First-principles data

formula; space group; system; method; remark; result
TiC (titanium carbide); Fm-3m, No. 225; interstitial sulfur (S_i) diffusion, S replacing C at rest, the C atom kicked out, gas reference H2S and H2 at 1 bar each, dilute, no compounds formed; RPBE + harmonic transition-state theory on rescaled r2SCAN geometries and vibrations; "not checked against measurements; the lowest interstitial has a host atom off its site, which may take a high barrier to reach; in the undisturbed crystal it would dissolve less, bind to vacancies much more strongly and perhaps move faster; a lower path may have been missed; reaching this path from the most stable site may cost more"; "base-10 logarithm of the permeability in atoms per meter per second at 100 °C -97.7; base-10 logarithm of the permeability in atoms per meter per second at 400 °C -45.4; base-10 logarithm of the permeability in atoms per meter per second at 800 °C -21.0"
TaN; P-62m; F migration by the interstitial mechanism, on the way F takes a site of N and pushes that atom out, in the fastest direction, nearly isotropic, under 1 bar of F2, as if the solution stayed dilute and no compound formed; r2SCAN+rVV10 + harmonic transition-state theory on rescaled r2SCAN geometries and vibrations; "not checked against measurements; a lower path may have been missed; beyond the dilute limit, so only a formal value"; "base-10 logarithm of the permeability in atoms per meter per second at 100 °C -27.2; base-10 logarithm of the permeability in atoms per meter per second at 400 °C -7.0; base-10 logarithm of the permeability in atoms per meter per second at 800 °C 2.5"
Pt (platinum); Fm-3m, No. 225; interstitial phosphorus (P_i) diffusion, P2 atmosphere at 1 bar, treated as a dilute solid solution with no compound precipitation; r2SCAN + harmonic transition-state theory; "not checked against measurements; run without spin, though r2SCAN would give the crystal moments; the small cell strains the saddle, raising its energy"; base-10 logarithm of the permeability in atoms per meter per second at 800 °C 14.4
IrSi; Pnma; F migration by the interstitial mechanism, at rest F takes a site of Si and pushes that atom out, in the fastest direction, along [010], under 1 bar of F2, as if the solution stayed dilute and no compound formed; r2SCAN+rVV10 + harmonic transition-state theory on rescaled r2SCAN geometries and vibrations; "not checked against measurements; the barrier along one axis is at rougher settings; one hop wasn't confirmed by a DFT saddle, so a barrier may be higher"; "base-10 logarithm of the permeability in atoms per meter per second at 100 °C 4.3; base-10 logarithm of the permeability in atoms per meter per second at 400 °C 10.0; base-10 logarithm of the permeability in atoms per meter per second at 800 °C 12.7"
AuAl2 (purple plague); Fm-3m, No. 225; interstitial sulfur (S_i) diffusion, S replacing Au at rest, the Au atom kicked out, gas reference H2S and H2 at 1 bar each, dilute, no compounds formed; RPBE + harmonic transition-state theory on rescaled r2SCAN geometries and vibrations; "not checked against measurements; the lowest interstitial has a host atom off its site, which may take a high barrier to reach; in the undisturbed crystal it would dissolve less, bind to vacancies more strongly and perhaps move faster"; "base-10 logarithm of the permeability in atoms per meter per second at 100 °C -15.5; base-10 logarithm of the permeability in atoms per meter per second at 400 °C 0.8; base-10 logarithm of the permeability in atoms per meter per second at 800 °C 8.5"
RuO2 (ruthenium dioxide); P42/mnm, No. 136; interstitial boron (B_i) diffusion, ∥ [001] (fastest axis), P_B2H6 = P_H2 = 1 bar, dilute behavior assumed, formation of compound phases excluded; r2SCAN+rVV10 + harmonic transition-state theory on rescaled r2SCAN geometries and vibrations; "not checked against measurements; run without spin, though r2SCAN would give the crystal moments; beyond the dilute limit, so only a formal value"; "base-10 logarithm of the permeability in atoms per meter per second at 100 °C 38.3; base-10 logarithm of the permeability in atoms per meter per second at 400 °C 33.5; base-10 logarithm of the permeability in atoms per meter per second at 800 °C 31.4"
TaC (tantalum carbide); Fm-3m, No. 225; interstitial sulfur (S_i) diffusion, S replacing C at rest, the C atom kicked out, gas reference H2S and H2 at 1 bar each, dilute, no compounds formed; PBEsol + harmonic transition-state theory on rescaled r2SCAN geometries and vibrations; "not checked against measurements; the small cell strains the interstitial, raising its energy; the small cell strains the saddle, raising its energy"; "base-10 logarithm of the permeability in atoms per meter per second at 100 °C -114.4; base-10 logarithm of the permeability in atoms per meter per second at 400 °C -54.7; base-10 logarithm of the permeability in atoms per meter per second at 800 °C -26.9"
HfN (hafnium nitride); Fm-3m, No. 225; interstitial bromine (Br_i) diffusion, ground state Br on a N site with the N atom pushed out, 1 bar Br2, dilute limit, no compound formation; RPBE + harmonic transition-state theory on rescaled r2SCAN geometries and vibrations; "not checked against measurements; the small cell strains the interstitial, raising its energy; the small cell strains the saddle, raising its energy"; "base-10 logarithm of the permeability in atoms per meter per second at 100 °C -149.1; base-10 logarithm of the permeability in atoms per meter per second at 400 °C -75.1; base-10 logarithm of the permeability in atoms per meter per second at 800 °C -40.7"